Simulation summary

Calculations on Na3Y2ScS6 (sodium yttrium scandium sulfide) (space group No. 12) with r²SCAN yield a shear modulus of 35 GPa and a Young's modulus of 85 GPa.
Calculations on PaC (protactinium monocarbide) (space group No. 194) with r²SCAN yield a bulk modulus of 183 GPa.
With r2SCAN+rVV10, we obtain for Tb7HfS12 (terbium hafnium sulfide) (space group No. 58) (remark: 4f moments left out) a net moment of 0.0 μB per atom.
Calculations on BaIn4Se7 (barium indium selenide) (space group No. 31) (temperature: 300) with r²SCAN yield a lattice thermal conductivity along c at 300 K by the Boltzmann equation in r2SCAN of 0.40 W/(m K).
Calculations on AlSi7C8 (space group No. 216) with r²SCAN yield a contrast of the reflectance between polarisations at 633 nm of 0 points, a mean ε2 of the transitions between bands from 800 to 2500 nm of 5.6, a mean absorption of a small sphere in water from 700 to 1350 nm of 21.4 μm² per μm³ and a mean absorption of a small sphere in water from 400 to 700 nm of 1.5 μm² per μm³.
With a photodiode's simulation (drift-diffusion from r2SCAN+rVV10 and HSE06, with an input set by hand), we obtain for TlMg2SbO6 (space group R3) (wavelength: 266, thickness: 1000, diameter: 30, bias: 2, gap: HSE06, bands: semilocal, shift: 0.76) (remark: with an input set by hand) a photodiode bandwidth of 15.47 GHz, a quantum efficiency at 266 nm of 100 %, a bandwidth-efficiency product of 15.47 GHz and a saturation current density of 2379.9 A/cm².
Calculations on intermetallic LiZn3 (space group No. 62) with r²SCAN yield a density of 6.03 g/cm³, an energy above competing phases of 55 meV/atom, a cohesive energy of 1.61 eV/atom and a states at Fermi level of 0.23 per eV per atom.
With Boltzmann equation in PET-MAD, on a structure that the potential relaxed and DFT didn't, we obtain for NaSnP (sodium tin phosphide) (space group No. 186) (temperature: 300) a share of the lattice thermal conductivity that is tunnelling between modes at 300 K by the Boltzmann equation in a learned potential of 1.27 %, a share of the heat-carrying phonons' scattering that is by four-phonon collisions at 300 K by the Boltzmann equation in a learned potential of 17.5 %, a free path beyond which half of the heat is carried at 300 K by the Boltzmann equation in a learned potential of 29.1 nm, a lattice thermal conductivity along a at 300 K by the Boltzmann equation in a learned potential of 6.75 W/(m K), a lattice thermal conductivity along b at 300 K by the Boltzmann equation in a learned potential of 6.75 W/(m K) and a lattice thermal conductivity along c at 300 K by the Boltzmann equation in a learned potential of 2.17 W/(m K).